r²SCAN+rVV10 run on α-cristobalite SiO2(101) slab bearing 4.9 OCH3 per square nanometer of surface, band of the antisymmetric C-H stretch of CH3 bonded to O (16 modes per cell), 1.6 nm² cell finished: average length of the stretching bonds = 1.093 Å, Cartesian harmonic force constant k coupling the two atoms along their bond = 29.9 eV/Å²
r²SCAN+rVV10 run on (2×1) reconstruction of clean Si(001), band of the Ge-Si stretch of SiH2 bonded to C and Ge (one mode per cell) at the reacting site after the step SiH3CH3(g) → SiH2CH3* + H* (at neighbouring atoms of two dimers in one row (bare Ge and bare Ge)), 2.4 nm² cell (remark: the product may have lower forms) finished: average length of the stretching bonds = 2.374 Å, Cartesian harmonic force constant k coupling the two atoms along their bond = 8.4 eV/Å²